Calculated properties

Calculations on MnTiVO4 in P4122 with r2SCAN+U yield a net magnetic moment of 0.00 μB/atom.
Calculations on hexagonal KNb₃O₆ in P6₃22 with r2SCAN+rVV10 yield a net magnetic moment of 0.00 μB/atom.
Calculations on trigonal LiBaAlSb₂ in P3m1 with r2SCAN meta-GGA yield a net magnetic moment of 0.00 μB/atom.
Calculations on Sc2FeAl in Fm-3m with r2SCAN meta-GGA yield a net magnetic moment of 0.00 μB/atom.
Calculations on monoclinic La₂Y₂N₂Te₃ in C2/m with r2SCANh yield a net magnetic moment of 0.00 μB/atom.
With r2SCAN meta-GGA, we obtain for CeInGaH in P3m1 a net magnetic moment of 0.25 μB/atom.
Calculations on ThGeO4 in P6222 with r2SCAN meta-GGA yield a net magnetic moment of 0.00 μB/atom.
Calculations on monoclinic TlCu₂NbS₄ in P2 with r2SCAN+rVV10 yield a net magnetic moment of 0.00 μB/atom.
With GGA-PBE, we obtain for LiBS2O8 in C2 a net magnetic moment of 0.00 μB/atom.
Calculations on trigonal Ba₂EuO₃ in P3̄m1 with r2SCAN+rVV10 yield a net magnetic moment of 0.00 μB/atom.
Calculations on rhombohedral Ni₅Al₃Si₂ in R3̄m with GGA-PBE yield a net magnetic moment of 0.00 μB/atom.
Calculations on tetragonal K₂WCl₆ in I4/mmm with r2SCAN+rVV10 yield a net magnetic moment of 0.00 μB/atom.